* diamond cubic silicon (Fd-3m, no. 227), substitutional platinum dopant complexed with an interstitial carbon atom, charge +1, spin 1/2, about Cs symmetry, nucleus: Si with 4 Si at 2.34 to 2.36 Å, 3.19 Å from the atom with the most spin, mean of 2 alike: HSE06 net unpaired spin inside the atomic Voronoi polyhedron 0.034 electrons, s-orbital spin population in the atom's PAW sphere 0.004 electrons, p-projected spin magnetization within the atom's PAW sphere 0.012 electrons, atomic d spin population ρd (PAW sphere) 0.001 electrons